{"compound": "SrCa3Sb3", "space_group": "P213", "method": "r2SCAN+rVV10", "formation energy [eV/atom]": -1.18}
{"compound": "Mg₂CoIn₃", "space_group": "P6₃/mmc", "method": "DFT-r2SCAN", "formation energy [eV/atom]": 0.10}
{"compound": "K₂CdNpO₆", "space_group": "Fm3̄m", "method": "DFT-r2SCAN", "formation energy [eV/atom]": -2.06}
{"compound": "Sr2Ac2S5", "space_group": "Cmce", "method": "r2SCAN+rVV10", "formation energy [eV/atom]": -2.50}
{"compound": "Li₃NpSb₂Se₆", "space_group": "C2/m", "method": "DFT-r2SCAN", "formation energy [eV/atom]": -1.05}
{"compound": "HoCuIn", "space_group": "P6̄2m", "method": "DFT-r2SCAN", "formation energy [eV/atom]": -0.51}
{"compound": "Hf2Fe2CoIrAl2", "space_group": "P-4m2", "method": "DFT-r2SCAN", "formation energy [eV/atom]": -0.53}
{"compound": "LiInMo2O8", "space_group": "P21/c", "method": "DFT-r2SCAN", "formation energy [eV/atom]": -2.12}
{"compound": "Cs₂AmF₆", "space_group": "P3̄m1", "method": "DFT-r2SCAN", "formation energy [eV/atom]": -3.38}
{"compound": "CaRhBi₃", "space_group": "Amm2", "method": "r2SCAN+rVV10", "formation energy [eV/atom]": -0.39}
{"compound": "magnesium phosphide (Mg₃P₂)", "space_group": "P4₂/nmc", "method": "DFT-r2SCAN", "formation energy [eV/atom]": -0.80, "experiment": "Mg3P2 (Ia-3): formation enthalpy -464 kJ/mol, or -0.962 eV/atom (298 K)"}
{"compound": "Na₃LaSc₂Te₆", "space_group": "C2/m", "method": "r2SCAN+rVV10", "formation energy [eV/atom]": -1.47}